First-principles data

crystal & system & method & remark & result \\
\hline
CH3N(CH)CHCH(O)N(CH3)CH3 on Co(0001) & - & RPBE//rev-vdW-DF2 & the same calculation in rev-vdW-DF2 missed its lab check & formation energy ΔEf with respect to gaseous CH4, NH3, H2O and H2 9.94 eV \\
amorphous In-Zn oxide (In:Zn = 1:3) & Zn atom (bonded to 5 O; 3.91 Å from the defect) at interstitial H (charge +1; as a hydroxyl; nearest metals Zn at 2.1 Å, Zn at 2.4 Å, In at 2.6 Å, In at 2.7 Å and Zn at 2.7 Å) & HSE06 on r2SCAN geometries & such values missed their lab check; a learned potential made the glass; includes a lasting rearrangement of the glass & ⁶⁷Zn quadrupolar coupling constant C_Q -22.0 MHz \\